{"compound": "BiIn3Hf12", "space_group": "P4/mmm", "method": "r2SCAN meta-GGA", "width of the hyperbolic frequency range [eV]": 0.00, "average imaginary part of the interband relative permittivity (800–2500 nm)": 51}
{"compound": "Ga3Pd4MgLa2", "space_group": "P-4m2", "method": "r2SCAN meta-GGA", "width of the hyperbolic frequency range [eV]": 0.00, "average imaginary part of the interband relative permittivity (800–2500 nm)": 37}
{"compound": "GaZnAu2Y", "space_group": "I-4m2", "method": "r2SCAN meta-GGA", "width of the hyperbolic frequency range [eV]": 0.00, "average imaginary part of the interband relative permittivity (800–2500 nm)": 28}
{"compound": "Y2Al3Si", "space_group": "Pmm2", "method": "r2SCAN meta-GGA", "width of the hyperbolic frequency range [eV]": 0.00, "average imaginary part of the interband relative permittivity (800–2500 nm)": 21}
{"compound": "AgPd3La2Si4", "space_group": "P-4m2", "method": "r2SCAN meta-GGA", "width of the hyperbolic frequency range [eV]": 0.00, "average imaginary part of the interband relative permittivity (800–2500 nm)": 27}
{"compound": "Pd3BaSb2", "space_group": "C2/m", "method": "r2SCAN meta-GGA", "width of the hyperbolic frequency range [eV]": 0.00, "average imaginary part of the interband relative permittivity (800–2500 nm)": 28}
{"compound": "SnGa6Ag", "space_group": "P-1", "method": "r2SCAN meta-GGA", "width of the hyperbolic frequency range [eV]": 0.00, "average imaginary part of the interband relative permittivity (800–2500 nm)": 63}
{"compound": "Nb10Ge6C", "space_group": "P-31m", "method": "r2SCAN meta-GGA", "width of the hyperbolic frequency range [eV]": 0.00, "average imaginary part of the interband relative permittivity (800–2500 nm)": 44}
{"compound": "Pt2Pd4Mg", "space_group": "C2/m", "method": "r2SCAN meta-GGA", "width of the hyperbolic frequency range [eV]": 0.00, "average imaginary part of the interband relative permittivity (800–2500 nm)": 74}
{"compound": "Au4CaGe2", "space_group": "C2/m", "method": "r2SCAN meta-GGA", "width of the hyperbolic frequency range [eV]": 0.00, "average imaginary part of the interband relative permittivity (800–2500 nm)": 31}
{"compound": "Mg8La", "space_group": "I4/mmm", "method": "r2SCAN meta-GGA", "width of the hyperbolic frequency range [eV]": 0.00, "average imaginary part of the interband relative permittivity (800–2500 nm)": 67}
{"compound": "Ir6HfSc5", "space_group": "Immm", "method": "r2SCAN meta-GGA", "width of the hyperbolic frequency range [eV]": 0.00, "average imaginary part of the interband relative permittivity (800–2500 nm)": 33}
{"compound": "Ga3Mg4", "space_group": "P63/m", "method": "r2SCAN meta-GGA", "width of the hyperbolic frequency range [eV]": 0.00, "average imaginary part of the interband relative permittivity (800–2500 nm)": 109}
{"compound": "GaAuMg2La", "space_group": "I4mm", "method": "r2SCAN meta-GGA", "width of the hyperbolic frequency range [eV]": 0.00, "average imaginary part of the interband relative permittivity (800–2500 nm)": 37}
{"compound": "Mg2ZnIn3", "space_group": "Cm", "method": "r2SCAN meta-GGA", "width of the hyperbolic frequency range [eV]": 0.00, "average imaginary part of the interband relative permittivity (800–2500 nm)": 50}
{"compound": "GaIn2Mg4", "space_group": "Immm", "method": "r2SCAN meta-GGA", "width of the hyperbolic frequency range [eV]": 0.00, "average imaginary part of the interband relative permittivity (800–2500 nm)": 67}
{"compound": "In8Mg3Ba3", "space_group": "Immm", "method": "r2SCAN meta-GGA", "width of the hyperbolic frequency range [eV]": 0.00, "average imaginary part of the interband relative permittivity (800–2500 nm)": 36}
{"compound": "In4Pd5Hf", "space_group": "P4/mmm", "method": "r2SCAN meta-GGA", "width of the hyperbolic frequency range [eV]": 0.00, "average imaginary part of the interband relative permittivity (800–2500 nm)": 34}
{"compound": "Cu2ScYGe2", "space_group": "P-3m1", "method": "r2SCAN meta-GGA", "width of the hyperbolic frequency range [eV]": 0.08, "average imaginary part of the interband relative permittivity (800–2500 nm)": 28}
{"compound": "Ni2RhSb", "space_group": "I-4m2", "method": "r2SCAN meta-GGA", "width of the hyperbolic frequency range [eV]": 0.00, "average imaginary part of the interband relative permittivity (800–2500 nm)": 36}
{"compound": "Ta4NbRu", "space_group": "P4/mmm", "method": "r2SCAN meta-GGA", "width of the hyperbolic frequency range [eV]": 0.00, "average imaginary part of the interband relative permittivity (800–2500 nm)": 45}
{"compound": "Sr2NiSn8", "space_group": "P4/mmm", "method": "r2SCAN meta-GGA", "width of the hyperbolic frequency range [eV]": 0.00, "average imaginary part of the interband relative permittivity (800–2500 nm)": 82}
{"compound": "Zn2Ag10Sr", "space_group": "Fmmm", "method": "r2SCAN meta-GGA", "width of the hyperbolic frequency range [eV]": 0.00, "average imaginary part of the interband relative permittivity (800–2500 nm)": 48}
{"compound": "NbTiZr2N", "space_group": "P4/mmm", "method": "r2SCAN meta-GGA", "width of the hyperbolic frequency range [eV]": 0.00, "average imaginary part of the interband relative permittivity (800–2500 nm)": 41}
{"compound": "InZnAg6Sr2", "space_group": "C2/m", "method": "r2SCAN meta-GGA", "width of the hyperbolic frequency range [eV]": 0.00, "average imaginary part of the interband relative permittivity (800–2500 nm)": 41}
{"compound": "Li2V6O13", "space_group": "C2/m", "method": "r2SCAN+U", "width of the hyperbolic frequency range [eV]": 0.22, "average imaginary part of the interband relative permittivity (800–2500 nm)": 3.3}
{"compound": "Al3Ag4", "space_group": "P-1", "method": "r2SCAN meta-GGA", "width of the hyperbolic frequency range [eV]": 0.00, "average imaginary part of the interband relative permittivity (800–2500 nm)": 46}
{"compound": "In5PtCa3", "space_group": "P-62m", "method": "r2SCAN meta-GGA", "width of the hyperbolic frequency range [eV]": 0.00, "average imaginary part of the interband relative permittivity (800–2500 nm)": 32}
{"compound": "Y2Pd3P", "space_group": "Fmmm", "method": "r2SCAN meta-GGA", "width of the hyperbolic frequency range [eV]": 0.00, "average imaginary part of the interband relative permittivity (800–2500 nm)": 34}
{"compound": "AuMg2Y", "space_group": "Cmcm", "method": "r2SCAN meta-GGA", "width of the hyperbolic frequency range [eV]": 0.00, "average imaginary part of the interband relative permittivity (800–2500 nm)": 38}
{"compound": "Bi2Pt3Te2", "space_group": "C2/m", "method": "r2SCAN meta-GGA", "width of the hyperbolic frequency range [eV]": 0.00, "average imaginary part of the interband relative permittivity (800–2500 nm)": 44}
{"compound": "AlAuPt2", "space_group": "P4/mmm", "method": "r2SCAN meta-GGA", "width of the hyperbolic frequency range [eV]": 0.00, "average imaginary part of the interband relative permittivity (800–2500 nm)": 31}